According to HSE06, V2GaC [R-3m] has a density of states within about 0.2 eV of the Fermi energy of 0.418 states/eV per atom and a Fermi velocity averaged over the Fermi surface of 4.464 10⁵ m/s. According to SCAN+rVV10, Ba2CdFe [R3m] has a calculated E_gap of 0.00 eV. At the HSE06+D3(BJ) level, TiPt2Se3Te3 [P3m1] (on the lattice of HfPt2Se3Te3) shows a density of states within about 0.2 eV of the Fermi energy of 0.183 states/eV per atom. According to GAM, HfN4VZr2 [Pmmm] has a magnetization M of 0.25 μB per atom. According to HSE06, LiSbSr [P6_3/mmc] has a strong-absorption onset (α = 10 μm⁻¹) of 2.569 eV, a reflectivity R(λ = 589 nm) of 31.96 %, a refractive index n (λ = 589 nm) of 3.581, a k at 589 nm of 0.259, a refractive index n (λ = 193 nm) of 1.217 and a k at 193 nm of 1.991. At the r2SCAN level, Ga2Te5 [I4/m] (+2.4% shear, axes [001] and [110]) shows a total energy per atom referenced to zero strain of 0.933 meV/atom and a shear stress of 0.384 GPa. At the HSE06 level, Pd5V [Cmmm] shows a formation energy from the elements of -0.38 eV per atom. At the r2SCAN level, AlCo2Lu2 [Immm] shows a density of states within about 0.2 eV of the Fermi energy of 0.727 states/eV per atom. According to r2SCAN, ordered Hf0.5Zr0.5O2 [Pc] has a total (electronic + ionic) dielectric constant of 23.6. Experimentally, Hf0.5Zr0.5O2 (alloy, Pca21) has a static permittivity of 36 (10 nm film, 1 kHz, zero bias, oxygen-rich (10 s ozone dose), ferroelectric, small-signal capacitance). At the PBEsol level, CrNaS4Ti [Cm] (at a pressure of 2.5 GPa) shows a volume per atom of 18.5 A^3/atom. At the HSE06 level, AuPSr2 [R-3m] shows a volume per atom of 32.2 A^3/atom. According to PBEsol+SOC, La2NiP2 [I4/mmm] has a calculated E_gap of 0.00 eV. According to r2SCAN, Li2Na2SSe [P4mm] has a formation energy from the elements of -1.39 eV per atom. According to HSE06, Co2RuV [P4/mmm] (remark: without LO-TO splitting) has an ω_max(Γ) of 271 1/cm. At the PBEsol level, Li2BaS2 [I4/mmm] shows a lowest Γ-point phonon frequency excluding acoustic modes (imaginary reported as negative) of 88.34 1/cm. At the PBEsol level, NbPdSi [P-62m] shows a volume per atom of 14.9 A^3/atom. At the r2SCAN level, CsFH [C2/m] (uniaxial strain ∥ [100]: -1.5%) shows a total (electronic + ionic) dielectric constant of 5.5. At the r2SCAN+SOC level, ordered Hf0.5Zr1.5Hg [P4mm] (in the HfZr3Pt2 lattice) shows a calculated E_gap of 0.00 eV. At the PBEsol level, Pb4SSe3 [R3m] shows a calculated E_gap of 0.57 eV. According to r2SCAN+D3(BJ)-ATM+SOC, RuO4 [C2/c] (at 3 GPa) has a volume per atom of 13.1 A^3/atom. According to LDA, BiSbSc2 [P6_3/mmc] has a volume per atom of 25.0 A^3/atom. According to PBEsol, CGe3PbSi3 [R3m] (remark: without LO-TO splitting) has an ω_max(Γ) of 729 1/cm. According to PBEsol, Ag2HgSe4Si [Pmn2_1] has a volume per atom of 25.0 A^3/atom. At the PBEsol level, TiNbTaN3 [Cm] shows a bulk modulus B of 322 GPa. According to r2SCAN, C3SiW4 [Fmm2] has a mean Si–neighbor distance (6 nearest neighbors) of 2.351 Å. According to r2SCAN, AsN6PZn4 [Cm] ((010) in-plane biaxial strain of +2%) has a volume per atom of 11.3 A^3/atom. According to r2SCAN, As3Ga3InSb [Pm] has a highest zone-center phonon frequency of the computed cell of 257.6 1/cm and an excess enthalpy over a mechanical mixture of Pmm2 InGa3As4 and Pmm2 InGa3Sb4 of 21.84 meV/atom. According to LAK, Y2O2Te [I4/mmm] has a volume per atom of 19.8 A^3/atom. According to HSE06, GeO4Zr [Cmmm] (+1.6% biaxial strain parallel to (010), zero out-of-plane strain) has an average nearest-neighbor distance of 1.962 Å, a shortest Ge nearest-neighbour distance of 1.915 Å and a maximum distance from Ge to its first-shell neighbors of 1.971 Å. At the r2SCAN+rVV10 level, OTe2Zn3 [Cmc2_1] shows a conduction-band effective mass of 0.13 m_e. According to SevenNet-l3i5 (machine-learned potential), RhV [Cmmm] (uniaxial strain ∥ [001]: +1.6%) has a lowest Γ-point phonon frequency excluding acoustic modes (imaginary reported as negative) of 76.87 1/cm. According to HSE06, Cd2MgS2Se [Imm2] (at a pressure of 1 GPa) has a maximum distance from Cd to its first-shell neighbors of 2.624 Å and a volumetric strain of -1.714 %.